Calculated properties

Compound & Symmetry & Case & Functional & Remark & Result \\
\hline
Fe6CoAl & P4/mmm & - & DFT (PBEsol) & - & density of states within about 0.2 eV of the Fermi level 0.754 states/eV per atom; spin polarisation near the Fermi level -22.37 %; largest spin moment on one atom 2.292 μB; magnetocrystalline anisotropy (positive for an easy axis) 0.008 meV/atom; magnetocrystalline anisotropy per volume (positive for an easy axis) 0.121 MJ/m³; orbital moment of the most magnetic element 0.053 μB \\
C$_{16}$H$_{30}$Si$_2$ & P$\bar{1}$ & at 0.5 GPa & r2SCAN+D3(BJ) & doubtful: two programs disagree under rVV10 & hole mass (harmonic mean over directions) 2.812 m_e \\
Cs3TaO4 & I-42m & - & DFT-LDA & - & mean electron effective mass 0.47 m_e \\
Ti$_2$ZrRuN$_4$ & P$\bar{6}$m2 & at 3 GPa & OFR2 & - & calculated band gap 0.00 eV \\
Ga$_5$N$_4$Sb & R3m & +0.5% biaxial strain in the (0001) plane & r2SCAN+rVV10 & - & lattice constant a 3.185 Å; lattice constant c 49.75 Å; density 5.999 g/cm³; mean distance to the nearest neighbour 2.027 Å; shortest distance from Sb to its first shell of neighbours 2.699 Å; longest distance from Sb to its first shell of neighbours 2.699 Å \\
Y$_3$ScO$_6$ & R3 & -0.8% uniaxial strain along [0001] & r2SCAN+D3(BJ)-ATM & - & energy relative to the unstrained cell 0.402 meV/atom; uniaxial stress, positive in tension -1.175 GPa \\
TlMgSbBr6 & P312 & - & hybrid DFT (HSE06) & - & calculated band gap 3.40 eV \\
PbSn$_4$Te$_5$ & C2/m & - & DFT (r2SCAN) & doubtful: the gap is so narrow that the bands may be inverted & hole mass (harmonic mean over directions) 0.042 m_e \\